Computed values

According to r2SCAN, RbCrF6(11-20) surface (R-3) (t_film = 7.5 Å) (remark: doubtful: it includes the strain energy of another functional's geometry) has a surface energy of 0.11 J/m².